- (11-20) trigonal O6 Pm1 Sb1 Ti1 surface in P312: r²SCAN surface energy γ 1.30 J/m2
- (11-23) rhombohedral C4 W9 surface in R32: r²SCAN surface energy γ 3.09 J/m2